With DFT-r2SCAN, we obtain for hexagonal ThRh2 in P6_3/mmc (at 6 GPa) a density of states within about 0.2 eV of the Fermi energy of 0.241 states/eV per atom. With DFT-PBEsol, we obtain for monoclinic IrPtSi2 in P2_1/m (+1% biaxial strain in the (010) plane) a density of states within about 0.2 eV of the Fermi energy of 0.143 states/eV per atom, an E_strain of 3.424 meV per atom and an average in-plane normal stress (+ tensile, − compressive) of 3.721 GPa. Calculations on cubic Nb3Au in Pm-3n (on the lattice of Nb3Ir) with DFT-PBEsol yield a density of states within about 0.2 eV of the Fermi energy of 1.310 states/eV per atom. Calculations on Pb in I41/amd with DFT-r2SCAN yield a density of states within about 0.2 eV of the Fermi energy of 0.561 states/eV per atom and an average Fermi velocity of 12.57 10⁵ m/s. Calculations on rhombohedral ZnRuP2 in R3m with DFT-PBEsol yield a density of states within about 0.2 eV of the Fermi energy of 0.705 states/eV per atom and an average Fermi velocity of 3.868 10⁵ m/s. Calculations on 1T-tantalum(IV) selenide with r²SCAN+rVV10 yield a density of states within about 0.2 eV of the Fermi energy of 0.518 states/eV per atom and an average Fermi velocity of 5.202 10⁵ m/s. Calculations on L21 MnNi2Ge (+3% uniaxial strain along [001], other dimensions held) with optB88-vdW yield a density of states within about 0.2 eV of the Fermi energy of 0.693 states/eV per atom, an average Fermi velocity of 3.897 10⁵ m/s, a spin polarization ratio near the Fermi energy of -25.40 % and a maximum atom-resolved spin moment of 3.327 Bohr magnetons. With SCAN, we obtain for trigonal ordered InP0.5Sb0.5 in P3m1 (+0.5% biaxial strain in the (11-20) plane) (remark: doubtful: the k-mesh, or the interpolation on it, may be too coarse) a density of states within about 0.2 eV of the Fermi energy of 0.044 states/eV per atom. With DFT-PBEsol, we obtain for CoCuAl2 in Fm-3m a density of states within about 0.2 eV of the Fermi energy of 0.532 states/eV per atom and an average Fermi velocity of 5.431 10⁵ m/s. With DFT-PBE, we obtain for orthorhombic MgW in Cmmm (-0.75% biaxial strain in the (001) plane) a density of states within about 0.2 eV of the Fermi energy of 0.549 states/eV per atom, an average Fermi velocity of 5.251 10⁵ m/s, an E_strain of 2.372 meV per atom and an average in-plane normal stress (+ tensile, − compressive) of -2.997 GPa. Calculations on orthorhombic PtPdSi2 in Pmn2_1 with DFT-r2SCAN yield a density of states within about 0.2 eV of the Fermi energy of 0.237 states/eV per atom. Calculations on trigonal TaRuN2 in P3m1 (at 10 GPa) with DFT-r2SCAN yield a density of states within about 0.2 eV of the Fermi energy of 0.681 states/eV per atom.